Computed values

Crystal; Symmetry; System; Theory; Remark; Result
Ge3 N4; #220; neutral germanium self-interstitial (Ge_i), 28-atom supercell, Ge-rich conditions; revPBE; doubtful: it includes the strain energy of another functional's geometry; E_form 8.15 eV
ordered MoS0.75Se1.25; #156; neutral vacant sulfur site (VS) (site 3 of 3), 36 atoms per supercell, pure elements as reference; PET-OMAD-S (machine-learned potential); doubtful: it includes the strain energy of another functional's geometry; E_form 3.13 eV
orthorhombic PtSi; Pnma; Sn substituting for Si, 6.25% Sn; PBEsol; -; N(E) within ~0.4 eV of E_F 0.241 states/eV per atom
CoNiAs2; P-3m1; (11-20) surface, 3.6 Å film; PBE; -; N(E) within ~0.2 eV of E_F 0.487 states/eV per atom